DFT results

formula  space group  case  method  remark  result  observed
LiTaPtHg  F-43m, no. 216  -  HSE06 hybrid DFT  -  computed direct gap Eg,dir 1.620 eV  -
La3Y3Zn3AlIn2  Imm2, no. 44  -  MACE-MPA-0 (machine-learned potential)  -  G_Hill 24.95 GPa; VRH-averaged elastic modulus E 64.49 GPa; Poisson's ratio νH in the Hill approximation 0.292; vL (polycrystal) 3.781 km s⁻¹; S-wave velocity of the polycrystalline material 2.048 km s⁻¹; elastic-constant Debye temperature TD 228.4 K  -
Ge5C  Imm2, no. 44  -  GGA-PBEsol  -  DOS within ~0.2 eV of EF 0.078 states/eV per atom  -
YNaSTe  R3m, no. 160  lattice fixed to that of YInSTe  HSE06 hybrid DFT  -  computed electronic band gap 2.15 eV  -
ordered PbGe0.4Si0.6  R3m, no. 160  -  GGA-PBEsol  -  average volume per atom 27.7 Å3/atom  -
B5As2Sb3  Imm2, no. 44  -  r2SCAN meta-GGA  -  computed direct gap Eg,dir 0.920 eV  -
IrNiGe4  P4/mmm, no. 123  -  GGA-PBEsol  -  average volume per atom 16.1 Å3/atom  -
MnNiCu  I4mm, no. 107  -  HSE06 hybrid DFT  -  ΔHf -0.13 eV/atom  -
MgLaNi2P2  P-3m1, no. 164  -  HSEsol  -  computed electronic band gap 0.00 eV  -
SiGeN2O  P1, no. 1  (001) biaxial strain, ε = +1.5%  PET-OMat-S (machine-learned potential)  without LO-TO splitting  highest-frequency Γ mode without LO–TO splitting 907 cm^-1  -
MgMnNi4Au2N2  I4/mmm, no. 139  -  DFT-LDA  not the ground state  DOS within ~0.2 eV of EF 0.594 states/eV per atom; spin polarization near the Fermi level -6.66 %; highest spin moment of any atom 3.132 Bohr magnetons  -
PtAl4Ga  P4/mmm, no. 123  -  GGA-PBEsol  -  bulk modulus K 102 GPa  -
AlB2-type ScB2  P6/mmm  -1.5% uniaxial strain along [0001]  HSE06 hybrid DFT  -  minimum optical phonon frequency ω_min at the Γ point (imaginary modes negative) 439.3 cm^-1  -
LaPtGe2Si  I4mm, no. 107  lattice fixed to that of LaNiGe2Si  r2SCAN meta-GGA  -  DOS within ~0.2 eV of EF 0.245 states/eV per atom; unscreened plasma energy averaged over polarisation directions 4.880 eV; Drude ħω_p (ab-plane component) 5.567 eV; unscreened plasma frequency along c 3.076 eV; direction-averaged ρλ 17.97 10⁻¹⁶ Ω m²; bulk resistivity × MFP, basal plane 14.14 10⁻¹⁶ Ω m²  -
LuTaO4  Cmc2_1, no. 36  -  HSE06 hybrid DFT  -  computed direct gap Eg,dir 5.482 eV  -
Ta2CN  P3m1, no. 156  -  r2SCAN meta-GGA  -  DOS within ~0.2 eV of EF 0.535 states/eV per atom; mean carrier speed at the Fermi energy 3.646 10⁵ m/s  -
Ga2Al3P3As2  R3m, no. 160  -  r2SCAN meta-GGA  -  unit-cell parameter a 3.925 Å; lattice constant c 48.07 Å; mass per unit volume 3.598 g/cm^3; mean nearest-neighbor separation 2.388 Å  -
VCoGe  F-43m, no. 216  -  HSE06 hybrid DFT  without LO-TO splitting  highest-frequency Γ mode without LO–TO splitting 309 cm^-1  -
Ba2TeO  P4/mmm, no. 123  -  GW (G0W0@r2SCAN)  -  computed electronic band gap 1.66 eV  Ba2TeO (P4/nmm): optical gap 3.0 eV (approximate value)
α-B  R-3m  -  DFT-LDA  -  mean electronic dielectric constant ε∞ 9.230; polarization-averaged long-wavelength refractive index 3.038; birefringence Δn (ne − no) -0.415  B (beta-rhombohedral, R-3m): electronic permittivity 8.4 (polycrystal, short-wavelength side of the 21 um absorption band); B (phase not stated): refractive index 3.4
Hf6NiPt  Pm-3, no. 200  -  DFT-LDA  -  computed electronic band gap 0.00 eV  -
AuInS2  Pmn2_1, no. 31  -  PET-OMAD-S (machine-learned potential)  -  minimum optical phonon frequency ω_min at the Γ point (imaginary modes negative) -43.08 cm^-1  -
Zr2MoAg  P4/mmm  -  GGA-PBEsol  without LO-TO splitting  highest-frequency Γ mode without LO–TO splitting 218 cm^-1  -
As4O7  P-1, no. 2  -  r2SCAN+rVV10  doubtful: it includes the strain energy of another functional's geometry  ΔHf -1.25 eV/atom  -